Calculated properties

aqueous cleavage of the Ge-O bond of Ge(GeH3)2(OH)-OGeH3 (a cluster model of germanium's native oxide) by water, direct mechanism in pure water, no adduct, 3 extra explicit H2O
functional: ωB97M-V/C-PCM//B3LYP-D4
remark: this method missed its lab check; the change with temperature is unreliable
decadic logarithm of the Eyring–Polanyi rate per bond in s⁻¹ at 80 °C in neat water: -3.1
decadic logarithm of the Eyring–Polanyi rate per bond in s⁻¹ at 160 °C in neat water: -2.0

a single Mn adatom at a B step (with a triangular microfacet) of Pd(111)
functional: transition-state theory on RPBE with PBEsol's prefactor
remark: the same calculation in r2SCAN+rVV10 missed its lab check on barriers; the slab's magnetism may be an artefact; only a scale, as the barrier is under 3 kT
terrace site-to-site jump frequency per path at 250 °C: 2.2e+11 s⁻¹
terrace site-to-site jump frequency per path at 400 °C: 3.7e+11 s⁻¹

c-BN, C–vacancy defect pair (C_{N}–V_{N}), charge +1, spin 1/2, about Cs symmetry, nucleus: B with 4 N at 1.55 to 1.60 Å, 2.41 Å from the atom with the most spin, mean of 2 alike
functional: DFT-HSE06
remark: in a test radical the isotropic part was over 25% off the all-electron value
principal ¹¹B hyperfine coupling constant of smallest magnitude: 4.46 MHz
¹¹B principal hyperfine component A2 (intermediate in magnitude): 4.69 MHz
boron-11 HFC principal value (largest in magnitude): 7.11 MHz
core polarisation term of the ¹¹B isotropic HFCC: -0.50 MHz

initially bare hexagonal La2O3(0001), after adsorbing 1.7 HF per nm², 1.20 nm² cell
functional: r2SCAN+rVV10
remark: a rebuilt layer, which a real surface needn't reach
highest occupied energy level in the top half of the slab with respect to vacuum: -5.62 eV
lowest unoccupied eigenvalue of the upper half of the slab, aligned to the vacuum level: -1.30 eV

RuSi (space group #221), sheared along [001] on the (110) plane with hydrostatic pressure held at 4 GPa, remaining stresses relaxed, stress and strain referenced to the hydrostatically compressed crystal
functional: DFT-r2SCAN
lowest vibrational frequency of a small supercell strained 7% in shear (rigid translations removed, imaginary shown as negative): 3.60 THz
lowest vibrational frequency of a small supercell strained 10.5% in shear (rigid translations removed, imaginary shown as negative): 2.15 THz

In₀.₅Ga₀.₅As(110) (clean surface), surface As atom (bonded to Ga and 2 In, and to Si of the adsorbate; 0.4 Å below the adsorbate-free surface's top heavy atom) beside reacted SiH2I2 (split into H2ISi (on As) and I (on In)), adsorbate coverage of 0.69 per nm²
functional: r2SCAN+rVV10
remark: the alloy is an ordered stand-in; other products may be lower
arsenic–gallium bond length: 2.47 Å
shortest As–In bond length: 2.67 Å
maximum As–In bond length: 2.75 Å
d(As–Si_ads): 2.33 Å

hexagonal GeO₂, H interstitial defect (Hᵢ), charge +1, C1 symmetry, local vibrational mode: the 3rd highest of 3, a bend or wag of H across its bond to O, in a phonon gap
functional: RPBE at r2SCAN's lattice
remark: its lab check passed, but had no case like this
ν_harm: 696 cm-1

amorphous ternary oxide containing indium and gallium in a mole ratio of 1 to 2, Ga atom (bonded to 5 O; to 4 O without the defect; 3.19 Å from the defect) at an O vacancy holding two H (charge +2; as one H on metal and a hydroxyl; the missing O was bonded to 3 Ga; nearest metals Ga at 1.8 Å, Ga at 2.3 Å, Ga at 2.7 Å, Ga at 3.0 Å and Ga at 3.0 Å)
functional: DFT-r2SCAN
remark: not checked against measurements; a learned potential made the glass; without the cell's charged background, about 0.2 eV higher per unit of positive charge; with the core hole its sign may differ
initial-state Ga 1s core-level binding energy shift relative to the Ga average in the defect-free film: 0.49 eV
initial-state gallium 1s core-electron binding energy minus that of the same atom without the defect: 0.02 eV